First-principles data

palmierite-type Ba3Nb2O8 (R-3m) was studied in r2SCAN, where its min. optical phonon freq. at Γ (imag. as negative) equals -48.78 cm⁻¹, its average electronic part of the relative permittivity equals 3.560, its n_avg (long-wavelength limit, mean over directions) equals 1.887 and its birefringence Δn (ne − no) equals 0.031.

TiCo2Nb (Fm-3m, No. 225) was studied in PBEsol, where its E_f equals -0.21 eV per atom.

Within HSE06, BaGe2Br6 (C2/m, No. 12) is found to have a computed band gap of 3.11 eV.

Within SevenNet-l3i5 (machine-learned potential), PdPtFe2 (P4/mmm, No. 123) (+2.4% equibiaxial strain in (001)) (remark: without LO-TO splitting) is found to have a highest phonon wavenumber at q = 0 (without LO–TO splitting) of 201 cm⁻¹.